Crystal  Space group  Case  Method  Remark  Result
Na2FeSe2  Ibam  -  r2SCAN+rVV10  not the ground state  maximum local spin moment 3.390 μB
TiRuCoAl  F-43m  (110) facet, 10.4 Å thick film  r2SCAN  -  theoretical bandgap energy 0.00 eV